Computed values

optB88-vdW//r2SCAN+rVV10 gives tetrakis(dimethylamido)hafnium adsorbed on a full inhibitor layer of hexamethyldisilazane (bound by SiMe3(NHSiMe3) + H* → SiC3H9* + SiC3H11N; 2.5 per nm²), less one molecule per cell, on amorphous HfO2 with 6.7 OH per 100 Å² of surface (1.19 nm² supercell) (remark: not checked against measurements; one patch of a glass that a learned potential made) an adsorption energy of the intact molecule, negative when bound of -1.33 eV.